Calculated properties

Within r²SCAN+rVV10, Ba$_3$Ca$_3$As$_4$P$_2$ in P$\bar{6}$2m, No. 189 is found to have a rms displacement along one axis at 298 K (Ba) of 0.102 Å, a rms displacement along one axis at 298 K (Ca) of 0.109 Å, a rms displacement along one axis at 298 K (As) of 0.112 Å and a rms displacement along one axis at 298 K (P) of 0.109 Å.
RhAsP in P2$_1$/c, No. 14 was studied in DFT-r2SCAN, where its rms displacement along one axis at 298 K (Rh) equals 0.052 Å, its rms displacement along one axis at 298 K (As) equals 0.060 Å and its rms displacement along one axis at 298 K (P) equals 0.061 Å.
Within DFT-r2SCAN, SrZn$_2$O$_3$ in Immm, No. 71 is found to have a rms displacement along one axis at 298 K (Sr) of 0.088 Å, a rms displacement along one axis at 298 K (Zn) of 0.076 Å and a rms displacement along one axis at 298 K (O) of 0.088 Å.
Sc$_2$AlVO$_6$ in R3, No. 146 was studied in r²SCAN+U, where its rms displacement along one axis at 298 K (Sc) equals 0.066 Å, its rms displacement along one axis at 298 K (Al) equals 0.063 Å, its rms displacement along one axis at 298 K (V) equals 0.059 Å and its rms displacement along one axis at 298 K (O) equals 0.072 Å.
NiIr2F9 in P321 was studied in r²SCAN+U, where its rms displacement along one axis at 298 K (Ni) equals 0.091 Å, its rms displacement along one axis at 298 K (Ir) equals 0.073 Å and its rms displacement along one axis at 298 K (F) equals 0.118 Å.
Within r²SCAN+rVV10, suredaite (PbSnS$_3$) is found to have a rms displacement along one axis at 298 K (Pb) of 0.127 Å, a rms displacement along one axis at 298 K (Sn) of 0.098 Å and a rms displacement along one axis at 298 K (S) of 0.102 Å.
Within DFT-r2SCAN, β-LuBO$_3$ is found to have a rms displacement along one axis at 298 K (Lu) of 0.070 Å, a rms displacement along one axis at 298 K (B) of 0.072 Å and a rms displacement along one axis at 298 K (O) of 0.085 Å.
Within r²SCAN+U, GaCrGeO$_6$ in P4$_2$nm, No. 102 is found to have a rms displacement along one axis at 298 K (Ga) of 0.062 Å, a rms displacement along one axis at 298 K (Cr) of 0.058 Å, a rms displacement along one axis at 298 K (Ge) of 0.057 Å and a rms displacement along one axis at 298 K (O) of 0.066 Å.